Computed values

Q: What does detailed balance with unit sticking on rev-vdW-DF2 give for Ti(N(CH3)2)3Cp adsorbed on Si-terminated TiSi(210) (axes b < c < a) (remark: this method missed its lab check on binding energies)?
A: The log10(k_des/s⁻¹) at 200 °C is 7.4, the log10(k_des/s⁻¹) at 300 °C is 9.5 and the log10(k_des/s⁻¹) at 400 °C is 10.9.

Task: estimate the r²SCAN on r²SCAN+rVV10 geometries result for intact adsorbed tBuCOOH on bare Cu(111) slab (adsorbed at an areal density of 1.14/nm²).
Answer: work function of the adsorbate-covered surface 3.86 eV

Task: estimate the r²SCAN+rVV10 result for a single Zn adatom on bare monoclinic HfO2(-111) (unreacted with the surface) (remark: this method missed its lab check).
Answer: single-atom adsorption strength relative to the gas-phase atom (higher = more strongly bound) 0.54 eV

Task: estimate the DD-PBE0 result for self-localized holes in the peroxide configuration (q = +2) in an amorphous In-Zn-O network with 1 In to every 5 Zn (mean across valence-band-edge sites, εF at the CBM, defect-free film as reference) (remark: a learned potential made the glass; not checked against measurements, and a related check on crystals missed).
Answer: formation energy in charge state +2 3.44 eV

Task: estimate the RPBE on rescaled rev-vdW-DF2 geometries result for substitutional Ga on one Si site 2.7 Å below the Si-terminated IrSi(011) surface (lattice parameters b < a < c) (remark: the same calculation in rev-vdW-DF2 missed its lab check on pure metals).
Answer: substitution energy E_sub with GaH3 gas minus 3/2 H2 as the Ga reservoir and solid Si as the Si reservoir -0.33 eV and segregation energy E_seg with respect to the same type of site at a depth of 4.5 Å (negative if this site is favoured) -0.11 eV

Task: estimate the ωB97M-V//ωB97X-D3(BJ) result for the gas-phase ion-pair formation e⁻ + AlH(NiPr2) → AlH⁻ + NiPr2⁺ (rearranged) + e⁻ (remark: not checked against measurements).
Answer: thermodynamic threshold energy at 0 K 7.28 eV

Task: estimate the rev-vdW-DF2 result for Ru(tmm)(CO)3 adsorbed on Ru/Si-terminated CsCl-type RuSi(110) precovered with 2.4 tmm per nm² (1.7 nm² cell, tmm: trimethylenemethane).
Answer: net atoms-in-molecules (AIM) charge of the adsorbate -0.03 e, change in work function due to adsorption 0.15 eV and highest unscaled harmonic adsorbate frequency ω_max 3137 cm⁻¹

Q: What does r2SCAN give for a Hg-for-Zr substitution (HgZr) in monoclinic ZrO2 (space group P21/c) (ground-state configuration in each charge state) (remark: not checked against measurements)?
A: The relaxation volume (charge state -2, electron reservoir at the VBM) is 10.2 Å3, the defect relaxation volume in charge state -2 at EF = E_CBM is 10.0 Å3, the sensitivity of the defect formation energy to biaxial tensile strain in the (001) plane, charge state -2, electron chemical potential at the VBM is -225 meV/% and the first derivative of the defect formation energy with respect to tensile strain, [100] uniaxial stress, q = -2, Fermi level pinned at the top of the valence band is -111 meV/%.

Task: estimate the PBEsol result for w-GaN with 50% Sc on the cation sublattice, ordered as complete columns parallel to c (no external stress, supercell composition Ga24Sc24N48) (remark: not checked against measurements).
Answer: longitudinal acoustic velocity along c (open circuit) 6.65 km s⁻¹

Task: estimate the PBEsol result for anatase TiO2 with 4 La for Ti and 2 O vacancies in 8 formula units (lowest arrangement found, stress-free, space group P21/c, the ideal anatase cell's axes a ≤ b, single domain at 0 K and fixed strain) (remark: the same calculation in r2SCAN+rVV10 missed its lab check; the anatase cell is probably only metastable; the anatase cell is partly reconstructed).
Answer: Tr(ε_static)/3 13.6, total (electronic + ionic) dielectric constant along a 12.7, static dielectric constant along b 15.1 and c-axis static κ 13.0

Task: estimate the RPBE//rev-vdW-DF2 result for CH3CHCH2 adsorbed on Al/Ni-terminated NiAl(110) (remark: the same calculation in rev-vdW-DF2 missed its lab check).
Answer: E_ads (negative if bound) 0.35 eV and formation energy ΔEf with respect to gaseous CH4 and H2 3.38 eV

Task: estimate the LAK on r²SCAN geometries result for a Ga atom (bonded to 5 O; 3.58 Å from the defect) at an O vacancy holding one H (charge -1; as H on metal; the missing O was bonded to 3 In; nearest metals In at 1.9 Å, In at 2.2 Å, In at 2.4 Å, In at 2.5 Å and Ga at 3.6 Å) in amorphous phase of In-Ga-Zn-O with 5:1:6 cation stoichiometry (remark: such values missed their lab check; a learned potential made the glass; it may ionize in a larger cell; metals trap two of the electrons, and in HSE06 such forms are almost never as stable as charge +1; includes a lasting rearrangement of the glass).
Answer: ⁷¹Ga C_Q -25.5 MHz

Q: What does r²SCAN+rVV10 give for silicon-doped zinc blende Al0.67Sc0.33N, 12.5% of cation sites, with vacancy compensation on 4.17% of cation sites (no applied stress, one SQS realization with cell contents Al24Sc16Si6N48)?
A: The Bader charge of Al (average) is 2.49 e, the Bader charge of Sc (average) is 1.87 e, the Bader charge of Si (average) is 3.13 e and the Bader charge of N (average) is -2.26 e.

Q: What does HSE06 (partly with r²SCAN force constants) + T-matrix and Boltzmann transport give for a Mg-for-In substitution (MgIn) in GaInZnO4 (space group R3m) (ordered cell, q = -1, no phonon-electron scattering, n_def = 1e20 cm⁻³, isotropic average) (remark: the same calculation in r2SCAN missed its lab check on dopants that give free carriers; the defect's scattering is probably a little low; the real, disordered material conducts heat much less well)?
A: The κL (300 K, defect IFC perturbation only) is 23.9 W/(m·K).

Task: estimate the PBE0-D3(BJ)//ωB97X-D3(BJ) result for the product complex of the gas-phase ligand exchange NbCl5 + AlI3 → NbCl4I + AlClI2 (singlet) (remark: not checked against measurements).
Answer: H − H(separated reactants) at 298 K -95.3 kJ/mol

Task: estimate the r2SCAN result for the C49 ZrSi2(001) / 7 atomic planes of N-terminated rock-salt TiN(111) / C49 ZrSi2(001) junction (listed from the bottom up, matched at 4:15:4 surface cells, strained by up to 3.8%, each crystal's close-packed rows turned from the last one's by 5° then 5°) (remark: an idealized interface; a lower structure may exist).
Answer: areal net Bader charge density of the lower ZrSi2 slab 14.0 e/nm², Bader charge transfer per unit area, TiN (positive when the TiN donates electrons) -28.0 e/nm² and net Bader charge per unit area of the upper ZrSi2 14.0 e/nm²

Q: What does optB88-vdW//rev-vdW-DF2 give for CHCCHCCH(ads) → CHCCHCC(ads) + H(ads) on IrAl(110) with mixed Al/Ir termination (remark: not checked against measurements)?
A: The reaction energy with each species adsorbed separately is 0.19 eV.

Task: estimate the optB88-vdW//rev-vdW-DF2 result for the H-transfer step from adsorbed CH3CH2C(O)CHCHCHCHCH to the Mo(110) surface, CH3CH2C(O)CHCHCHCHCH* → CH3CH2C(O)CHCHCCHCH* + H* (remark: not checked against measurements).
Answer: reaction energy with each species adsorbed separately -0.49 eV

Task: estimate the ωB97M-V without VV10//ωB97X-D3(BJ) result for gaseous Ge(OH)4 (name: tetrahydroxygermane) (remark: not checked against measurements).
Answer: mean static electronic polarisability 6.71 Å3

Task: estimate the PBEsol ΔSCF on r²SCAN+rVV10 geometries result for a C atom (bonded to H and 2 C; one of 3 alike) of intact adsorbed pyridine on Ir(111), with a quarter layer of O in fcc hollows (2×2) (coverage 0.98 per nm²) (remark: its lab check passed, but had no case like this; at best metastable, as a reacted form is lower).
Answer: Fermi-referenced C 1s XPS binding energy calibrated to a single measured peak 284.68 eV

Task: estimate the LC-ωPBE-D3(BJ)/SMD//B3LYP-D4 result for the aqueous reaction H2O + SiH2(SiH3)2 → SiH2(OH)(SiH3) + SiH4 (undissociated molecules at 1 mol/L in pure water, no explicit solvent) (remark: checked against only a few measurements).
Answer: Gibbs free energy change for the reaction at 25 °C -58.8 kJ/mol

Q: What does r²SCAN+rVV10 give for an N atom (in C4H13N2OZr; bonded to 2 C and Zr; accepting an H bond from O; one of 2 alike) of the adsorbed product of the step O-Zr(NMe2)3* + H2O → O-Zr(NMe2)2(OH)* + HNMe2 (earlier: Zr(NMe2)4 binds at O-H and loses NMe2 as HNMe2) on (101) surface of α-cristobalite SiO2 with a single-silanol density of 4.9 nm⁻² (adsorbed at an areal density of 0.61/nm²) (remark: the product may have lower forms)?
A: The length of the shortest nitrogen–carbon bond is 1.46 angstrom, the N-C bond length (max) is 1.47 angstrom, the N-Zr bond distance is 2.12 angstrom, the H···A distance as acceptor A in O–H···A is 1.89 angstrom and the z − z(top heavy atom of the adsorbate-free surface) is 1.8 angstrom.

Task: estimate the RPBE//rev-vdW-DF2 result for the reaction chd(g) → 4 C(s) + 2 CH4(g) (chd: 1,3-cyclohexadiene) (remark: not checked against measurements).
Answer: electronic contribution to the reaction energy -2.14 eV, reaction free energy at 200 °C with each gas at 1 bar -2.71 eV, reaction free energy at 300 °C with each gas at 1 bar -2.81 eV and reaction free energy at 400 °C with each gas at 1 bar -2.91 eV

Q: What does r2SCAN give for Si dangling bond back-bonded to two Si and one O near the interface of the HfO2/SiO2/Si(001) stack (0.6 Å into the Si from interface 1, the upper (001) face of Si against SiO2, total charge 0, reaction: Si-F + H2O → Si-OH + HF) (remark: one path at one site in one model; only H's modes are counted, with one too many at the saddle; not checked against measurements)?
A: The ZPE correction to the forward barrier (H) is -0.088 eV, the ZPE correction to Ea,fwd with D in place of H is -0.062 eV, the zero-point energy correction to the reverse barrier for hydrogen is -0.027 eV, the ZPE(transition state) − ZPE(final state) for deuterium is -0.019 eV, the change in reaction energy due to zero-point energy, for hydrogen is -0.061 eV and the zero-point energy contribution to ΔE of reaction, with deuterium is -0.043 eV.

Q: What does r²SCAN+rVV10 give for the etch step *Ta + *OH + HF(g) → *Ta-F + H2O(g) (HF turning OH into H2O) on amorphous Ta2O5 with 4.7 OH per nm² (at a site with one Ta that starts bonded to O at 1.88, O at 1.93, O at 1.98, O at 2.01, O at 2.02 and O at 2.14 Å, 1.27 nm² cell) (remark: one patch of a glass that a learned potential made; the surface is metastable, as it has a lower form)?
A: The calculated pre-reaction bandgap of the thin slab with surface states is 3.73 eV and the calculated Eg (thin slab with surface states, after the step, any gaseous product desorbed) is 3.69 eV.

Q: What does ωB97X-D3(BJ) give for gaseous Al(NHSi(OSiH3)3)(CH3CH(CH3)O)(CH3)?
A: The permanent electric dipole moment (μ) is 1.72 D.

Task: estimate the B3LYP-D4/C-PCM with no outer waters result for the monocation [Ru(C5H7O2)(H2O)4]⁺ in water solution (octahedral, singlet, ligand bound by 2 carbonyl O; ligand, in any protonation state: acetylacetonate) (remark: a structure keeps a stray imaginary mode).
Answer: bond length from Ru to the ligand's carbonyl O 2.023 Å, shortest Ru–OH2 bond length 2.141 angstrom and longest Ru–O(aqua) distance 2.181 angstrom

Task: estimate the r2SCAN result for In solute at the Σ7(21-30)[0001] STGB in hcp Ru (areal solute density 1/0.61 nm⁻²) (remark: this method missed its lab check).
Answer: lowest segregation energy, referenced to a substitutional site in bulk Ru (negative values favour segregation) -1.81 eV

Q: What does HSE06 on r²SCAN geometries give for β-Ga2O3 (space group C2/m) doped with 9.5×10²⁰ cm⁻³ F substituting for 1.67% of the O (charge-neutral periodic doping, site bonded to 3 gallium atoms (1 tetrahedral), cell fixed to the undoped r2SCAN lattice, dopant site symmetry m, no spin-orbit interaction) (remark: not checked against measurements; another form is close in energy, and other methods may prefer it)?
A: The number of conduction electrons per impurity atom is 1.

Q: What does harmonic transition-state theory on RPBE//rev-vdW-DF2 give for the dissociation of SiCl2F* into SiCl2* and F* on Si-terminated hexagonal MoSi2(10-11)?
A: The log10 of the forward rate coefficient in s⁻¹ at 200 °C is 11.5, the log10 of the forward rate coefficient in s⁻¹ at 300 °C is 11.7, the log10 of the forward rate coefficient in s⁻¹ at 400 °C is 11.8 and the log10(k_rev/s⁻¹) at 300 °C, per site at unit coverages is 9.4.

Task: estimate the HSE06-D3//r²SCAN+rVV10 result for tBuNH2 adsorbed on Si(100)-(2×1), with one OH and one H on each dimer, and every OH on the same side of the row (adsorbed as the whole molecule, 0.85 per square nanometre) (remark: not checked against measurements).
Answer: adsorption energy E_ads (negative = exothermic) -0.93 eV

Q: What does r2SCAN give for a H–Y defect pair (H_i–Y_Hf) in ordered Hf0.5Zr0.5O2 (space group Pc) (polar orthorhombic phase, Hf and Zr in alternate (001) planes, charge -2, C1 symmetry, local vibrational mode: the 2nd highest of 3)?
A: The harmonic frequency is 1198 cm⁻¹ and the harmonic wavenumber with deuterium substituted for the hydrogen atom of the defect is 877 cm⁻¹.